## BCoFe in Fmmm, no. 69
PBEsol results
net spin moment: 0.92 μ_B/atom

## MoN4Zn4 in P-42_1m, no. 113
r2SCAN results
formation enthalpy: -0.27 eV per atom